Calculated properties

1. low-density amorphous InGaZnO4 (5.53 g/cm³), O atom (neighbours Ga at 1.84 Å (which has 4 O), Ga at 1.85 Å (4 O), Zn at 2.05 Å (5 O); 3.44 Å from the defect) at an O vacancy (charge 0; the missing O was bonded to 2 In and 1 Ga; nearest metals In at 1.5 Å, In at 2.0 Å, Ga at 2.9 Å, Ga at 3.2 Å and In at 3.2 Å): r2SCAN with a full core hole (remark: such values missed their lab check; a learned potential made the glass) O K-edge absorption onset shift relative to the same atom without the defect -0.14 eV, O K-edge XAS spectral centroid relative to that of the same atom in the absence of the defect -0.05 eV